Simulation summary

Calculations on a (310)-oriented TiBi₂O₅ surface (Cmc2₁) (O termination above O, from the bulk band edges) with r2SCAN yield an ionization energy of 7.12 eV.

Calculations on interstitial H in Rb2Hg2SnTe4 (C2/m) with r2SCAN+rVV10 with HSE06 band edges yield a transition level above valence band (+1/-1) of 0.58 eV and a transition level below conduction band (+1/-1) of 0.16 eV.

Calculations on a (100)-oriented CoZr₂H₅ surface (P4/ncc) (H termination above Zr) with r2SCAN yield a work function of 3.04 eV.

Calculations on Sn at the In position in In₂Cu₂Te₃S (C2) with r2SCAN+rVV10 with HSE06 band edges yield a zero phonon line (hole capture at charge 0) of 0.69 eV, a relaxation energy (hole capture at charge 0) of 0.22 eV, a mean phonon energy (hole capture at charge 0) of 18 meV, a lower bound on the Huang Rhys factor (hole capture at charge 0) of 12.4, a classical barrier to nonradiative capture (hole capture at charge 0) of 0.25 eV and an emission peak if radiative (hole capture at charge 0) of 0.47 eV.